Computed values

Σ57 (445)[1-10] symmetric tilt grain boundary in CsCl-type RhAl
functional: DFT-PBEsol
remark: not checked against measurements; a lower structure may exist
grain-boundary energy, γGB: 1.698 J m-2

wurtzite GaN (P63mc), Ir on Ga's site, charge +2, no free-carrier scattering, 1e20 defects/cm³, averaged over directions
functional: HSE06 (partly with r²SCAN force constants) + T-matrix and Boltzmann transport
remark: the same calculation in r2SCAN missed its lab check on dopants that give free carriers; the defect's scattering is probably a little low; from a small supercell, whose images affect the defect strongly
lattice thermal conductivity κL at room temperature including only the force-constant perturbation of the defect: 149 W/m-K

gas-phase dissociative electron attachment e⁻ + ZrCp(NH2) → Zr(NH2) + Cp⁻
functional: ωB97M-V//ωB97X-D3(BJ)
remark: not checked against measurements; a ground state's spin is unsure
reaction threshold energy from thermochemistry at 0 K: 2.66 eV

otherwise clean Si(001)-(2×1) surface, reaction SnH2* → SnH* + H* (decomposition of an adsorbed fragment; the group's H moves to a surface Si atom that is bonded to its site) bridging neighbouring atoms of two dimers in one row (Si and Si), 2.36 nm² cell
functional: r²SCAN+rVV10
d(H–Si) at the TS (bond formed): 2.28 Å
d(Sn–H) at the TS (bond cleaved): 1.83 Å
lower bound on ν_imag at the transition state: 327 1/cm

amorphous SiO2 with a surface OH density of 4.1 nm⁻², Si atom (in C3H7ClSi; bonded to C and Cl, and to 2 O of the surface) of the adsorbed product of the step O-H* + O-Si(nPr)Cl2* → (O)2Si(nPr)Cl* + HCl (earlier: Si(nPr)Cl3 binds at O-H and loses Cl as HCl), coverage 0.69 per nm²
functional: r²SCAN on r²SCAN+rVV10 geometries
remark: one small patch, and a learned potential made the glass; the surface is metastable, as it has a lower form; the product may have lower forms
Si Bader charge (ground state): 3.02 e
atoms-in-molecules (AIM) charge on Si with the core vacancy present and its charge counted: 2.64 e
adsorbate's uptake of Bader electrons in response to core ionisation (overstates the charge transfer): 0.38

Co ad-cluster of 6 atoms on Ru(0001), unreacted with the surface
functional: RPBE
remark: the same calculation in r2SCAN+rVV10 missed its lab check
energy of the heaped or upright form less the flat-lying form: 0.99 eV

the reaction HMe-amd* → Me-amd* + H* on Rh(111), HMe-amd: N,N'-dimethylacetamidine, Me-amd: N,N'-dimethylacetamidinate
functional: r²SCAN+rVV10//rev-vdW-DF2
remark: not checked against measurements; the slab's lower magnetic state isn't used
energy of reaction with all species adsorbed separately: -0.07 eV

amorphous HfF4 (a-HfF4), ligand transfer F* + HCl → Cl* + HF, which hands Cl to a top Hf atom (originally bonded to 6 F), 1.39 nm² cell
functional: r²SCAN+rVV10
remark: one site of one small amorphous model
ΔE_ZPE for the barrier measured from the adsorbed state: -0.05 eV
zero-point energy correction to the transition-state energy, relative to the separated reactants: 0.02 eV
ZPE contribution to the adsorption energy of the unreacted adsorbed state: 0.07 eV
ZPVE correction to ΔE_rxn (separated products relative to separated reactants): 0.05 eV

H/Ni(111) with 28.9 H atoms nm⁻² adsorbed on the originally clean surface, reaction 1/2 H2(g) → H(surface), 0.62 nm² cell
functional: r²SCAN+rVV10
remark: this method missed its lab check
average ΔE of reaction over the coverage range from zero to the present coverage: -0.36 eV
mean reaction energy between 19.2 nm⁻² and this coverage: 0.05 eV

gas-phase dissociation AlMe2(NEtMe) → AlMe(NEtMe) + CH3
functional: B2GP-PLYP-D3(BJ)//ωB97X-D3(BJ)
remark: not checked against measurements
D_0: 3.49 eV

amorphous indium gallium zinc oxide with an atomic ratio of In:Ga:Zn = 1:1:2, O atom (neighbours Zn at 1.94 Å (which has 4 O), Ga at 1.98 Å (4 O), In at 2.24 Å (5 O), In at 2.32 Å (6 O); 2.32 Å from the defect) at an O vacancy (charge +2; the missing O was bonded to 2 Ga and 1 Zn; nearest metals Ga at 2.1 Å, Zn at 2.4 Å, Zn at 3.1 Å, Ga at 3.2 Å and Zn at 3.5 Å)
functional: r²SCAN with a full core hole
remark: such values missed their lab check; a learned potential made the glass
O K-edge XAS onset shift vs. the same atom in the defect-free structure: 0.30 eV
O K-edge XAS centroid shift vs. the same atom in the defect-free structure: -0.19 eV

polar orthorhombic (Pca21) ZrO2 with Zn on 3.12% of the cation sites and compensating vacancies on 1.56% of the O sites, stress-free, one quasi-random Zr31ZnO63 cell
functional: DFT-HSE06
remark: not checked against measurements
calculated bandgap (counting any defect levels): 5.11 eV